r2SCAN+D3(BJ) gives a free-standing 2D crystal of CdI2-type silicon(IV) sulfide (1-layer) (remark: doubtful: two programs disagree under rVV10) a harmonic mean of the directional hole effective masses of 0.330 m₀.